DFT results

Calculations on niobium-site scandium (Sc(Nb)) in NbSi₂ (space group P6₂22) (chemical potentials bounded by the elemental phases or spontaneous vacancy formation, competing compounds not considered) with DFT (r2SCAN) (remark: not checked against measurements) yield a defect formation energy of dissolved Sc, Nb-rich chemical potentials, bulk Sc reference of 0.57 eV and a defect formation energy of dissolved Sc, Si-rich chemical potentials, bulk Sc reference of -1.04 eV.
Calculations on a germanium dangling bond back-bonded to three germanium atoms near the interface of Al₂O₃ with Ge(001) (0.6 Å into the Ge from interface 2, the lower (001) face of Ge against Al2O3, total charge -1, reaction: Ge-H + H in a bond of the channel → bare Ge + H2) with hybrid DFT (HSE06) (remark: one path at one site in one model; the bonds that change differ from those named; the products have a lower arrangement; not checked against measurements) yield an energy of the final state relative to the neutral dangling bond alone, H2 in the gas and an electron at the conduction edge of Ge of -0.05 eV.